Simulation summary

## 3C polytype of SiC (F-43m) with bismuth substituting for 3.7% of the carbon at a dopant density of 1.8×10²¹ cm⁻³, periodic neutral impurities, r2SCAN lattice of the undoped host, spin-orbit coupling neglected
LAK on r2SCAN geometries results
remark: the same calculation in HSE06 missed its lab check
m*_e,opt of the undoped host in the RBA at matched carrier density: 0.388 m₀
unscreened plasma energy E_p for an equal density of conduction electrons in the frozen band structure of the undoped crystal: 2.52 eV

## F-43m phase of SiGe with Bi-for-Ge substitution at 6.25% of the Ge positions (doping level 1.5×10²¹ cm⁻³), neutral dopants arranged periodically in an ordered alloy, fixed undoped r2SCAN cell, without spin-orbit interaction
TASK on r2SCAN geometries results
remark: the same calculation in HSE06 missed its lab check; the sampled k-points may miss some valleys
optical mass of the pristine host at the same free-electron density with compensating jellium: 0.380 m₀
unscreened plasma energy ħω_p of the undoped host at the same electron density in jellium: 2.31 eV

## 2H-MoSe2 (P63/mmc) with Nb on 3.12% of the Mo sites (5.0×10²⁰ cm⁻³), bulk layered crystal, periodic array of neutral dopants, at the undoped r2SCAN+rVV10 lattice, no spin-orbit coupling
LAK on r2SCAN+rVV10 geometries results
remark: the same calculation in HSE06 missed its lab check
conductivity effective mass of the undoped host with the same number of holes in the rigid-band model: 0.987 m₀
unscreened plasma frequency ħω_p (rigid-band model of the undoped host, same hole density): 0.840 eV

## 2H-MoSe2 (P63/mmc) with Nb on 2% of the Mo sites (3.2×10²⁰ cm⁻³), bulk layered crystal, periodic array of neutral dopants, at the undoped r2SCAN+rVV10 lattice, no spin-orbit coupling
LAK on r2SCAN+rVV10 geometries results
remark: the same calculation in HSE06 missed its lab check
conductivity effective mass of the undoped host with the same number of holes in the rigid-band model: 0.944 m₀
unscreened plasma frequency ħω_p (rigid-band model of the undoped host, same hole density): 0.687 eV

## 3C polytype of SiC (F-43m) with tellurium substituting for 3.12% of the silicon at a dopant density of 1.5×10²¹ cm⁻³, periodically repeated neutral impurity with -43m point symmetry, at the pure host's r2SCAN lattice constants, SOC not included
TASK on r2SCAN geometries results
remark: the same calculation in HSE06 missed its lab check; another form is close in energy, and other methods may prefer it
m*_e,opt of the undoped host in the RBA at matched carrier density: 0.385 m₀
unscreened plasma energy E_p for an equal density of conduction electrons in the frozen band structure of the undoped crystal: 3.29 eV

## 4H-SiC (P63mc) doped with arsenic to 3.0×10²¹ cm⁻³ (6.25% of the silicon sites), ordered array of neutral impurities on quasi-cubic (k) sites, 4 nearest-neighbor C, pure host's r2SCAN lattice, local symmetry 3m, spin-orbit coupling neglected
LAK on r2SCAN geometries results
remark: the same calculation in HSE06 missed its lab check; another form is close in energy, and other methods may prefer it
m*_e,opt of the undoped host in the RBA at matched carrier density: 0.522 m₀
unscreened plasma energy E_p for an equal density of conduction electrons in the frozen band structure of the undoped crystal: 2.83 eV

## antimony-doped SiGe (F-43m) with a dopant concentration of 8.7×10²⁰ atoms/cm³ (3.7% of the germanium replaced), neutral dopants arranged periodically in an ordered alloy, fixed undoped r2SCAN cell, without spin-orbit interaction
TASK on r2SCAN geometries results
remark: the same calculation in HSE06 missed its lab check
m*_e,opt of the undoped host in the RBA at matched carrier density: 0.362 m₀
unscreened plasma energy E_p for an equal density of conduction electrons in the frozen band structure of the undoped crystal: 1.82 eV

## 2H-MoSe2:V (P63/mmc, [V] = 3.2×10²⁰ cm⁻³, 2% of Mo sites), layered crystal in bulk form, neutral dopant superlattice, r2SCAN+rVV10 cell parameters of the undoped host, SOC excluded
TASK on r2SCAN+rVV10 geometries results
remark: the same calculation in HSE06 missed its lab check
conductivity effective mass of the undoped host with the same number of holes in the rigid-band model: 0.909 m₀
unscreened plasma frequency ħω_p (rigid-band model of the undoped host, same hole density): 0.700 eV

## 4H-SiC (P63mc) with As on 2.78% of the Si sites (1.3×10²¹ cm⁻³), periodic array of neutral dopants, site beside 4 C (quasi-cubic), at the undoped r2SCAN lattice, site symmetry 3m, no spin-orbit coupling
TASK on r2SCAN geometries results
remark: the same calculation in HSE06 missed its lab check; another form is close in energy, and other methods may prefer it
m*_e,opt of the undoped host in the RBA at matched carrier density: 0.428 m₀
unscreened plasma energy E_p for an equal density of conduction electrons in the frozen band structure of the undoped crystal: 2.08 eV

## 4H-SiC (P63mc) with Al on 2.78% of the Si sites (1.3×10²¹ cm⁻³), periodic array of neutral dopants, site beside 4 C (hexagonal), at the undoped r2SCAN lattice, site symmetry 3m, no spin-orbit coupling
r2SCAN meta-GGA results
remark: the same calculation in HSE06 missed its lab check; another form is close in energy, and other methods may prefer it
conductivity effective mass of the undoped host with the same number of holes in the rigid-band model: 1.07 m₀
unscreened plasma frequency ħω_p (rigid-band model of the undoped host, same hole density): 1.32 eV

## 4H-SiC (P63mc) doped with phosphorus to 1.3×10²¹ cm⁻³ (2.78% of the silicon sites), ordered array of neutral impurities on quasi-cubic (k) sites, 4 nearest-neighbor C, pure host's r2SCAN lattice, local symmetry 3m, spin-orbit coupling neglected
LAK on r2SCAN geometries results
remark: the same calculation in HSE06 missed its lab check; another form is close in energy, and other methods may prefer it
m*_e,opt of the undoped host in the RBA at matched carrier density: 0.456 m₀
unscreened plasma energy E_p for an equal density of conduction electrons in the frozen band structure of the undoped crystal: 2.02 eV

## diamond-structure Si (Fd-3m) in which As replaces 0.463% of the atoms (N_As = 2.3×10²⁰ cm⁻³), periodic neutral impurities, r2SCAN lattice of the undoped host, spin-orbit coupling neglected
r2SCAN meta-GGA results
remark: the same calculation in HSE06 missed its lab check
m*_e,opt of the undoped host in the RBA at matched carrier density: 0.308 m₀
unscreened plasma energy E_p for an equal density of conduction electrons in the frozen band structure of the undoped crystal: 1.01 eV

## 2H-WS2:Cl (P63/mmc, 6.25% S-site substitution, [Cl] = 2.3×10²¹ cm⁻³), layered crystal in bulk form, neutral dopant superlattice, r2SCAN+rVV10 cell parameters of the undoped host, SOC excluded
LAK on r2SCAN+rVV10 geometries results
remark: the same calculation in HSE06 missed its lab check; dopant states pin the Fermi level, so the carrier count is an estimate
m*_e,opt of the undoped host in the RBA at matched carrier density: 0.633 m₀
unscreened plasma energy E_p for an equal density of conduction electrons in the frozen band structure of the undoped crystal: 2.01 eV

## Si (Fd-3m) substitutionally doped with 1.5×10²¹ cm⁻³ Bi (3.12 at.%), periodic neutral impurities, r2SCAN lattice of the undoped host, spin-orbit coupling neglected
TASK on r2SCAN geometries results
remark: the same calculation in HSE06 missed its lab check
m*_e,opt of the undoped host in the RBA at matched carrier density: 0.360 m₀
unscreened plasma energy E_p for an equal density of conduction electrons in the frozen band structure of the undoped crystal: 2.44 eV

## SiGe (F-43m) with P on 1.56% of the Ge sites (3.7×10²⁰ cm⁻³), ordered alloy, periodic array of neutral dopants, at the undoped r2SCAN lattice, no spin-orbit coupling
HSE06 on r2SCAN geometries results
remark: this method missed its lab check
m*_e,opt of the undoped host in the RBA at matched carrier density: 0.326 m₀
unscreened plasma energy E_p for an equal density of conduction electrons in the frozen band structure of the undoped crystal: 1.25 eV

## gallium-doped SiGe (F-43m) with a dopant concentration of 7.3×10²⁰ atoms/cm³ (3.12% of the germanium replaced), neutral dopants arranged periodically in an ordered alloy, fixed undoped r2SCAN cell, without spin-orbit interaction
LAK on r2SCAN geometries results
remark: the same calculation in HSE06 missed its lab check
conductivity effective mass of the undoped host with the same number of holes in the rigid-band model: 0.334 m₀
unscreened plasma frequency ħω_p (rigid-band model of the undoped host, same hole density): 1.74 eV